In$_4$GeTe$_5$ in I4/m, (101) slab by r2SCAN+rVV10 -> work function φ 4.3 eV
LiZrSe2 in P-3m1, (0001) surface by r2SCAN -> work function φ 2.1 eV
IrBe$_2$ in I4/mmm, (001) slab by r2SCAN -> work function φ 3.9 eV
Zr$_3$Co$_3$CuSnBi$_2$ in Imm2, (100) slab, non-spin-polarized by r2SCAN+rVV10 -> work function φ 4.1 eV